Simulation summary

r2SCAN+rVV10 gives the etch step (*Ge)2(*GeI)GeI + HCl(g) → (*Ge)2GeICl + *GeHI (HCl breaking the Ge-Ge dimer bond) on (2×1) Ge(100) with one iodine atom chemisorbed on each atom of the surface dimers (1.28 nm² cell) a ZPE correction to E_a (adsorbed state → TS) of -0.06 eV, a zero-point energy difference, transition state minus isolated reactants of -0.04 eV, a ΔE_ZPE of adsorption into the pre-reaction state of 0.02 eV and a ZPE correction to the reaction energy (separated reactants → product) of 0.04 eV.
r2SCAN+rVV10 gives the reaction O-H* + ZrCl4 → O-ZrCl3* + HCl (first ligand exchange) on chlorinated α-Al2O3(0001) (terminal Cl density 5.1 nm⁻², bridging OH density 5.1 nm⁻²) (1.37 nm² cell) a ΔZPE (adsorbed reactants → transition state) of -0.11 eV, a zero-point correction to E_TS − E(separated reactants) of -0.09 eV, a change in zero-point energy upon adsorption, before any reaction of 0.01 eV and a change in zero-point energy from isolated reactants to isolated products of -0.14 eV.
r2SCAN+rVV10 predicts that the reaction SiH3(NiPr2) → SiH3* + NiPr2* (dissociative adsorption) on bare silicon (100) surface with p(2×2) buckled dimers (1.18 nm² cell) has a ΔZPE (adsorbed reactants → transition state) of -0.01 eV, a zero-point correction to E_TS − E(separated reactants) of 0.00 eV and a change in zero-point energy upon adsorption, before any reaction of 0.01 eV.
r2SCAN+rVV10 gives the etch step (*Si)Ge(OH)3 + H2O(g) + H2O(g) → *SiH + Ge(OH)4(g) + H2O(g) (H2O breaking the last Ge-Si back bond, with a second H2O as the proton's relay; once the site has reacted with 2 H2O) on (2×1) Si0.5Ge0.5(100) with one hydrogen atom chemisorbed on each atom of the surface dimers (at the Ge that starts bonded to O at 1.78, O at 1.79, O at 1.80 and Si at 2.40 Å, whose 2.40 Å bond breaks, 1.22 nm² cell) (remark: one random arrangement of the alloy; the relay never takes the proton) a ZPE correction to E_a (adsorbed state → TS) of -0.05 eV and a zero-point energy difference, transition state minus isolated reactants of 0.15 eV.